Calculated properties

| compound | symmetry | case | theory | remark | result |
|---|---|---|---|---|---|
| GaAsS4 | I-4 | - | HISS+SOC | doubtful | directional harmonic mean hole mass ⟨1/m_h*⟩⁻¹ 0.633 m₀ |
| MgGeO2 | I4mm | - | LDA | - | directional harmonic mean hole mass ⟨1/m_h*⟩⁻¹ 0.969 m₀ |
| NaInHfF6 | P312 | +2% biaxial strain in the (10-10) plane | r²SCAN | doubtful | directional harmonic mean hole mass ⟨1/m_h*⟩⁻¹ 1.859 m₀ |
| strontium stannate | Imma | uniaxial [010] strain of +3.6% | mTASK | doubtful | directional harmonic mean hole mass ⟨1/m_h*⟩⁻¹ 1.671 m₀ |
| C2H18CdN2O12S2 | P-1 | at 1 gigapascals | LDA | - | directional harmonic mean hole mass ⟨1/m_h*⟩⁻¹ 3.748 m₀ |
| WMoO6 | - | freestanding sheet, biaxial in-plane strain ε = +0.8% | TASK | - | directional harmonic mean hole mass ⟨1/m_h*⟩⁻¹ 1.174 m₀ |
| NiAs-type magnesium telluride | - | +3% (0001) biaxial strain | LDA (VWN) | - | directional harmonic mean hole mass ⟨1/m_h*⟩⁻¹ 0.231 m₀ |
| K2CaPbI6 | Fm-3m | - | GGA-PBEsol | doubtful | directional harmonic mean hole mass ⟨1/m_h*⟩⁻¹ 1.006 m₀ |
| Cu2Ga4S6IBr | P1 | at 1.5 gigapascals | r²SCAN | doubtful: two programs disagree under PBEsol | directional harmonic mean hole mass ⟨1/m_h*⟩⁻¹ 1.145 m₀ |
| SiO2 | P6322 | -2.4% uniaxial strain along [0001] | HSE | doubtful | directional harmonic mean hole mass ⟨1/m_h*⟩⁻¹ 1.545 m₀ |
| RbCrTe2O8 | P-3 | - | r2SCAN+SOC | doubtful | directional harmonic mean hole mass ⟨1/m_h*⟩⁻¹ 8.707 m₀ |
| HfWO5 | Pm | -1% biaxial strain in the (001) plane | GGA-PBEsol | doubtful | directional harmonic mean hole mass ⟨1/m_h*⟩⁻¹ 2.467 m₀ |
| C4H4O2 | P21 | at 2 gigapascals | LDA | doubtful | directional harmonic mean hole mass ⟨1/m_h*⟩⁻¹ 2.573 m₀ |
| CsZnP | P-6m2 | - | BEEF-vdW | - | directional harmonic mean hole mass ⟨1/m_h*⟩⁻¹ 0.229 m₀; modulus of rigidity (Hill average) 22.05 GPa; VRH Young's modulus 53.68 GPa; elastic stiffness constant C11 84.76 GPa; elastic stiffness constant C12 22.26 GPa |
| ZnLuAlS4 | I-4 | - | LDA | doubtful | directional harmonic mean hole mass ⟨1/m_h*⟩⁻¹ 0.918 m₀ |
| MgHgSn2O6 | R3 | - | vdW-DF-cx | - | directional harmonic mean hole mass ⟨1/m_h*⟩⁻¹ 2.159 m₀ |
| AgAlSTe | C2 | chemically ordered, C2 | PBEsol+D3(BJ) | doubtful | directional harmonic mean hole mass ⟨1/m_h*⟩⁻¹ 0.630 m₀ |
| NaIn3Sb2Te2 | P-4m2 | - | r²SCAN | - | directional harmonic mean hole mass ⟨1/m_h*⟩⁻¹ 0.190 m₀ |
| C4Cl6 | R-3m | at 4.5 gigapascals | LDA | - | directional harmonic mean hole mass ⟨1/m_h*⟩⁻¹ 1.004 m₀ |
| Li4UO5 | I4/m | - | r²SCAN | doubtful | directional harmonic mean hole mass ⟨1/m_h*⟩⁻¹ 4.212 m₀ |
| Zn3SSeTe | Imm2 | - | GGA-PBEsol | - | directional harmonic mean hole mass ⟨1/m_h*⟩⁻¹ 0.231 m₀ |
| CdSnCl6 | R-3 | - | r²SCAN | doubtful | directional harmonic mean hole mass ⟨1/m_h*⟩⁻¹ 2.110 m₀ |
| Cs2PdBi2 | Cmcm | - | GGA-PBEsol | doubtful | directional harmonic mean hole mass ⟨1/m_h*⟩⁻¹ 1.010 m₀ |
| Pb7Se3Te4 | R-3m | [0001] axis strained by +1.6%, remaining dimensions unchanged | r²SCAN | - | directional harmonic mean hole mass ⟨1/m_h*⟩⁻¹ 0.142 m₀; energy difference ΔE with respect to the unstrained lattice 1.649 meV per atom; uniaxial stress (+ tensile, − compressive) 1.048 GPa |